Computed values

ScYAlN3 (space group P3m1) by PBEsol -> formation energy -1.63 eV per atom
AlWCN (space group P3m1, No. 156) by LAK -> formation energy -0.30 eV per atom